Simulation summary

Compound & Space group & System & Theory & Remark & Result & expt. \\
\hline
CdCuO$_{2}$ & P3m1, #156 & uniaxially strained by +1.6% along [0001] & DFT-PBEsol & - & mean transverse normal strain -0.714 % & - \\
Ta$_{2}$W$_{3}$NbC$_{6}$ & Cm, #8 & - & DFT-r2SCAN & - & volume 11.0 Å^3/atom & - \\
germylene (GeH$_{2}$) & P2$_{1}$2$_{1}$2$_{1}$, #19 & - & r2SCAN+rVV10 & doubtful: two programs disagree under rev-vdW-DF2 & density 3.354 g/cm³; lattice parameter along the a axis 4.447 Å; lattice parameter c 7.467 Å & - \\
smithsonite (ZnCO3) & R-3c & at 5 GPa & DFT-PBE & - & direction-averaged hole mass m$_{h}$ (harmonic mean) 1.679 m₀ & - \\
GaB$_{2}$N$_{3}$ & Imm2, #44 & -0.8% isotropic strain within the (001) plane & GW (G0W0 from PBEsol) & - & theoretical bandgap 4.08 eV & - \\
K$_{3}$MnPb$_{4}$ & Pmmn, #59 & - & DFT-PBE & - & net spin moment 0.53 μB per atom & - \\
Sn$_{2}$CGe & P3m1, #156 & - & DFT-PBEsol & - & density 6.150 g/cm³; average nearest-neighbor distance 2.319 Å; lattice parameter along the a axis 3.890 Å; lattice parameter c 6.634 Å; average distance from the Sn site to the atoms in its nearest-neighbour shell 2.295 Å & - \\
GeHf3O8 & Cmmm & - & PW91 & doubtful: it includes the strain energy of another functional's geometry & formation energy -2.99 eV atom⁻¹ & - \\
MnAu & Pm$\bar{3}$m, #221 & - & DFT-PBE & - & D(E) averaged from about 0.4 eV below to about 0.4 eV above E$_{F}$ 0.582 states/eV per atom; maximum atom-resolved spin moment 3.925 μ_B & MnAu (CsCl type, tetragonally distorted at room temperature, P4/mmm): ordered moment = 4.6 μB (for Mn, extrapolated to 0 K) \\
L12 LaPb3 & Pm-3m & +2% biaxial strain in the (001) plane & DFT-PBEsol & doubtful & average band velocity magnitude at E$_{F}$ 5.274 10⁵ m/s; strain energy E$_{s}$ 4.331 meV per atom & - \\
SnSi3C4 & Amm2 & -1.6% uniaxial strain along [100] & HSE06@PBE & - & theoretical bandgap 1.49 eV & - \\
MgZrRuIn & F$\bar{4}$3m, #216 & - & DFT-PBE & - & D(E) averaged from about 0.2 eV below to about 0.2 eV above E$_{F}$ 0.699 states/eV per atom; average band velocity magnitude at E$_{F}$ 3.794 10⁵ m/s & - \\